First-principles data

tetragonal PbLi2NSb [P4/mmm] by RPBE -> cell volume per atom 19.4 Å³ per atom
HfTiN2 [C2], +2.4% biaxial strain in the (001) plane, other dimensions held by PBEsol -> average nearest-neighbour interatomic distance 2.183 Å, smallest first-neighbour distance of hafnium 2.204 Å, d_max from Hf to its first coordination shell 2.259 Å
hexagonal titania (TiO2) [P6_222] by PBEsol+U -> structural energy difference relative to the P3121 form 0.00 meV per atom
rhombohedral PtCo3Si4 [R3] by MACE-MPA-0 (machine-learned potential) -> C44 74.35 GPa, Poisson's ratio (Hill) 0.345, longitudinal sound speed in the polycrystalline material 6.236 km s⁻¹, polycrystalline transverse sound velocity 3.031 km s⁻¹, elastic Debye temperature θD 446.6 K